First-principles data

Crystal	Symmetry	System	Method	Remark	Result
EuCr2As2	Immm	Fe substituting for Cr, 1 in 16	GGA-PBEsol	-	electronic DOS in a window of about ±0.4 eV centered on the Fermi energy 1.517 states/eV per atom; spin polarization around the Fermi energy 1.88 %; cell spin magnetic moment 0.432 μB; maximum local spin moment 6.758 μB
W4Mo5	I4/mmm	V substituting for W, 25% V	r2SCAN+SOC	-	electronic DOS in a window of about ±0.4 eV centered on the Fermi energy 0.481 states/eV per atom
La5Zn2Te	I4/mcm	neutral Zn vacancy, 32-atom cell	HSE	-	electronic DOS in a window of about ±0.4 eV centered on the Fermi energy 0.849 states/eV per atom
CoSe (cobalt(II) selenide)	No. 164	arsenic at the selenium position (As_{Se}), 1 of 18 replaced	HISS	doubtful: the cells may be in different spin or electronic states, so their differences needn't come from the stated change	electronic DOS in a window of about ±0.4 eV centered on the Fermi energy 0.414 states/eV per atom
MgNiSi	P4/nmm	-	MS-PBEl	-	electronic DOS in a window of about ±0.4 eV centered on the Fermi energy 0.518 states/eV per atom
Ti2Ag	No. 139	-	r²SCAN	-	electronic DOS in a window of about ±0.4 eV centered on the Fermi energy 0.737 states/eV per atom
ordered Hf0.125Ti0.875N	No. 12	-	GGA-PBEsol	-	electronic DOS in a window of about ±0.4 eV centered on the Fermi energy 0.410 states/eV per atom
YAlC	Cmcm	-	TASK	-	electronic DOS in a window of about ±0.4 eV centered on the Fermi energy 0.112 states/eV per atom
AuAg2S2	No. 139	-	r²SCAN	-	electronic DOS in a window of about ±0.4 eV centered on the Fermi energy 0.218 states/eV per atom
Sc4AlN3	No. 194	gallium at the aluminum position (Ga_{Al}), 25% Ga doping	DFT-LDA	-	electronic DOS in a window of about ±0.4 eV centered on the Fermi energy 0.275 states/eV per atom
MoSi2-type Ti2Pd	No. 139	-	SCAN+rVV10	-	electronic DOS in a window of about ±0.4 eV centered on the Fermi energy 0.685 states/eV per atom
Ni9ZnGa2	No. 123	cobalt at the nickel position (Co_{Ni}) (site 3 of 4), 1 of 36 replaced	r2SCAN+rVV10	-	electronic DOS in a window of about ±0.4 eV centered on the Fermi energy 0.730 states/eV per atom; spin polarization around the Fermi energy -53.71 %; cell spin magnetic moment 14.8 μB; maximum local spin moment 1.861 μB
LuPd2Si	No. 62	-	HSE	-	electronic DOS in a window of about ±0.4 eV centered on the Fermi energy 0.277 states/eV per atom
Sc3As2Te	No. 12	-	DFT-LDA	-	electronic DOS in a window of about ±0.4 eV centered on the Fermi energy 0.343 states/eV per atom
Tl2WCl4Br2	No. 12	neutral chlorine-on-bromine antisite (Cl_{Br}), 36-atom supercell	DFT-LDA	-	electronic DOS in a window of about ±0.4 eV centered on the Fermi energy 0.788 states/eV per atom
LaNi4Zn2	No. 139	neutral lanthanum-on-zinc antisite (La_{Zn}), 28-atom supercell	HISS	-	electronic DOS in a window of about ±0.4 eV centered on the Fermi energy 0.354 states/eV per atom
V3W	No. 225	neutral tungsten vacancy (Vac_{W}), 32-atom supercell	r2SCAN+SOC	-	electronic DOS in a window of about ±0.4 eV centered on the Fermi energy 1.294 states/eV per atom
LaNiGe	No. 194	-	HSEsol	-	electronic DOS in a window of about ±0.4 eV centered on the Fermi energy 0.616 states/eV per atom
Ca5Ag2Cd	No. 69	mercury at the silver position (Hg_{Ag}), 1 of 8 replaced	optB88-vdW	-	electronic DOS in a window of about ±0.4 eV centered on the Fermi energy 0.752 states/eV per atom
Pt3Al	No. 221	tin at the platinum position (Sn_{Pt}), 1 of 24 replaced	HSE	-	electronic DOS in a window of about ±0.4 eV centered on the Fermi energy 0.344 states/eV per atom
Pt4S3Te5	P3m1	-	HSE06+D3(BJ)	-	electronic DOS in a window of about ±0.4 eV centered on the Fermi energy 0.243 states/eV per atom
Pd4Zn2SnGe	P4/mmm	-	HSE	-	electronic DOS in a window of about ±0.4 eV centered on the Fermi energy 0.309 states/eV per atom
Ni2AuIn2	No. 156	-	HSEsol	-	electronic DOS in a window of about ±0.4 eV centered on the Fermi energy 0.381 states/eV per atom
YRhAu2	No. 139	neutral rhodium self-interstitial (Rh_{i}), 36-atom supercell	GGA-PBEsol	-	electronic DOS in a window of about ±0.4 eV centered on the Fermi energy 0.435 states/eV per atom